Task: estimate the r²SCAN result for an O atom (bonded to 2 Ga and 1 Zn; 3.14 Å from the defect) at an O vacancy (charge 0; the missing O was bonded to 3 In; nearest metals In at 1.9 Å, In at 2.0 Å, In at 2.6 Å, Ga at 2.7 Å and Ga at 3.2 Å) in amorphous In-Ga-Zn oxide (In:Ga:Zn = 2:1:3) (remark: such values missed their lab check; a learned potential made the glass).
Answer: oxygen-17 quadrupolar coupling C_Q 4.71 MHz and electric field gradient asymmetry parameter 0.32

Q: What does r2SCAN molecular dynamics give for the recoil ejection of OH from the surface of GaN(10-10) with one OH on each top Ga and one H on each top N (individual trajectory after a 5.243 eV surface-normal kick toward the vacuum on OH as a whole, linked to the slab by 1 O–Ga bond, its O located 0.48 Å below the uppermost atom, 0.99 nm² cell at 0 K)?
A: The change in OH height from 0 to 7.28 fs is 0.53 Å, the change in OH height from 0 to 15.85 fs is 1.05 Å, the change in OH height from 0 to 26.35 fs is 1.53 Å, the change in OH height from 0 to 39.85 fs is 2.01 Å, the change in OH height from 0 to 57.85 fs is 2.52 Å and the change in OH height from 0 to 78.85 fs is 3.01 Å.

Task: estimate the r2SCAN with HSE06 band edges + a polaron self-interaction correction result for a substitutional cerium impurity at the silicon site (Ce_Si) in zircon-type ZrSiO4 (at the chemical-potential limit giving the lowest formation energy, Δμ(Ce) = -8.97 eV, Δμ(Si) = -7.11 eV (elemental references)) (remark: not converged with the cell's size; not checked against measurements).
Answer: defect formation energy at the valence band maximum (q = +1) 3.15 eV

Q: What does r2SCAN+rVV10 with HSE06 band edges give for a substitutional selenium impurity at the antimony site (Se_Sb) in aluminum antimonide (AlSb) (chemical potentials referenced to the elemental phases) (remark: not checked against measurements)?
A: The formation energy with the Fermi level at midgap is -0.42 eV and the stable charge state q at midgap EF is 1 e.

Q: What does DD-PBE0 on HSE06 geometries give for the gallium-nitrogen pair (Ga_Zn–N_O) in zinc oxide (ZnO) (charge +1, spin 1/2, about Cs symmetry, nucleus: N with 1 Ga at 1.89 Å and 3 Zn at 1.99 to 2.15 Å, part of the defect and with the most spin)?
A: The isotropic ¹⁴N hfcc is 20.0 MHz, the ¹⁴N anisotropic hyperfine constant b (A∥ = a + 2b) is 32.4 MHz, the e²Qq/h (¹⁴N) is 5.29 MHz and the spin density integrated over the atom's Voronoi cell is 0.704 electrons.

Q: What does DD-r2SCAN give for a substitutional ruthenium impurity at the silicon site (Ru_Si) in 4H-silicon carbide (Si(h) site, total magnetization 0 μ_B (q = 0) and 1 μ_B (q = -1)) (remark: such values missed their lab check)?
A: The FWHM at 0 K of the luminescence from hole capture by a centre of charge -1 is 0.38 eV.

Q: What does HSE06 ΔSCF give for an O atom (bonded to 2 Hf at 2.05 to 2.59 Å and 2 Zr at 2.08 to 2.12 Å; 2.8 Å from the defect's centre; 2.9 Å into the orthorhombic Hf0.5Zr0.5O2 from the interface) at an O vacancy (charge 0; 4.5 Å into the orthorhombic Hf0.5Zr0.5O2 from the interface) in a stack of orthorhombic Hf0.5Zr0.5O2(100) film on an amorphous SiO2 substrate (remark: atoms' shifts narrowly missed their lab check; one small model of the interface; the alloy is an ordered stand-in)?
A: The O 1s chemical shift relative to the same atom in the absence of the defect is -0.02 eV.

Task: estimate the HSE result for the fluorine-vacancy pair (F_O–Vac_In) in c-indium oxide (6-fold O-coordinated In site, mean distance 2.19 Å, total magnetic moment 2 μB for q = +2 and 1 μB for q = +1) (remark: the same atoms are lower as another defect; such values missed their lab check).
Answer: photoluminescence linewidth at 0 K for recombination of a conduction-band electron with the defect in charge state +2 0.47 eV

Task: estimate the TASK result for magnesium substituting for aluminum near the interface of amorphous Al2O3 on amorphous InGaZnO4 (a-Al2O3 side, 0.5 Å from interface 2, site with 4 O nearest neighbors) (remark: one site in one model; a metastable level in HSE06; the glass itself may hold the carrier; not converged with the cell's size; the same calculation in HSE06 missed its lab check).
Answer: (0/-1) charge transition level above the VBM of amorphous InGaZnO4 0.42 eV

Task: estimate the r2SCAN+rVV10 result for the reaction OH* + AcOH → OAc* + H2O (surface group's replacement) on α-cristobalite SiO2(101) with 4.9 single silanols per nm² (1.63 nm² cell).
Answer: ZPE correction to the activation energy relative to the adsorbed state -0.01 eV, zero-point correction to ETS − E(separated reactants) 0.03 eV, ZPE correction to E_ads (before reaction) 0.04 eV and zero-point energy correction to the reaction energy (separated reactants to separated products) -0.06 eV

Q: What does HSE06 band edges on the r2SCAN+rVV10 line-up give for ferroelectric t-KNbO3(001) (P4mm) between (001)-oriented gold plates with no voltage across them (16 cation planes thick, NbO2 bottom and KO top terminations, fcc Au coherently strained to the film, atomically sharp monodomain model, upward polarization (toward the top interface)) (remark: this method missed its lab check; sensitive to the k-mesh; a band edge is near the Fermi level in r2SCAN+rVV10, so carriers may spill into the film)?
A: The n-type Schottky barrier with polarisation pointing away from the interface is 0.38 eV, the electron injection barrier at the electrode to which the polarization points is 1.54 eV, the p-type SBH (polarization away from the interface) is 2.54 eV and the hole Schottky barrier height with polarization pointing toward the interface is 1.38 eV.

Q: What does HSE06 on r2SCAN geometries give for an O atom (bonded to 2 In and 2 Zn; 3.19 Å from the defect) at an O vacancy holding one H (charge -1; as H on metal; the missing O was bonded to 3 Zn; nearest metals Zn at 1.7 Å, Zn at 1.7 Å, Zn at 2.8 Å, Zn at 3.1 Å and In at 3.1 Å) in amorphous In-Zn mixed oxide with a molar In-to-Zn ratio of 1:2 (remark: such values missed their lab check; a learned potential made the glass; it may ionize in a larger cell; metals trap two of the electrons, and in HSE06 such forms are almost never as stable as charge +1; includes a lasting rearrangement of the glass)?
A: The oxygen-17 quadrupolar coupling C_Q is 2.88 MHz.